Computed values

We ran r2SCAN+D3(BJ) on Ti_Ga in beta-gallium selenide (P63/mmc) (1 in 16) and found that its a is 3.767 Å, its lattice parameter c is 16.11 Å, its mean distance between the dopant and its 4 nearest neighbours is 2.487 Å and its volumetric strain based on volume per atom is 0.599 %.

When Ta_W in WTi2SiC4 (P3m1) (1 in 4) is calculated with DFT-r2SCAN, the a is 3.255 Å, the lattice parameter c is 10.81 Å, the mean distance between the dopant and its 4 nearest neighbours is 2.089 Å and the volumetric strain based on volume per atom is 0.599 %.

We ran DFT-r2SCAN on LaYBC2 (I4mm) and found that its a is 3.798 Å and its lattice parameter c is 11.05 Å.

When Ba4PdCuZn2 (P-6m2) is calculated with DFT-r2SCAN, the a is 4.521 Å and the lattice parameter c is 17.19 Å.

When In_Al in Y2Cu4AlGe3 (P-4m2) (1 in 4) is calculated with DFT-r2SCAN, the a is 4.014 Å, the lattice parameter c is 10.44 Å, the mean distance between the dopant and its 4 nearest neighbours is 2.570 Å and the volumetric strain based on volume per atom is 1.249 %.

When Ta3V3Rh2 (R32) is calculated with DFT-r2SCAN, the a is 6.997 Å, the lattice parameter c is 8.613 Å, the density ρ is 12.30 g/cc, the average distance from each atom to its closest neighbor is 2.546 Å and the minimum nearest-neighbour distance is 2.478 Å.

When P_S in Pb6S2Se3Te (C2/m) (25% P) is calculated with DFT-r2SCAN, the a is 18.98 Å, the b lattice parameter is 4.346 Å, the lattice parameter c is 8.723 Å, the mean distance between the dopant and its 6 nearest neighbours is 2.935 Å and the volumetric strain based on volume per atom is -0.868 %.

When As_Sb in Fr5AgSb2 (R-3m) (1 in 8) is calculated with DFT-r2SCAN, the a is 6.603 Å, the lattice parameter c is 30.67 Å, the mean nearest-neighbor distance dNN of the dopant site is 2.514 Å and the volumetric strain based on volume per atom is -1.456 %.